Simulation summary

Q: What does r²SCAN give for a Ga atom (bonded to 4 O; 3.73 Å from the defect) at an O vacancy holding one H (charge +1; as H on metal; the missing O was bonded to 3 In and 1 Zn; nearest metals Zn at 1.8 Å, In at 2.2 Å, In at 2.3 Å, In at 2.5 Å and Zn at 3.0 Å) in InGaZnO4 with an amorphous structure (remark: not checked against measurements; a learned potential made the glass; without the cell's charged background, about 0.2 eV higher per unit of positive charge; with the core hole its sign may differ)?
A: The Ga 1s binding energy shift in the initial-state approximation, relative to the Ga mean in the pristine film is -0.08 eV and the Ga 1s binding energy shift in the initial-state approximation, relative to the same atom without the defect is 0.04 eV.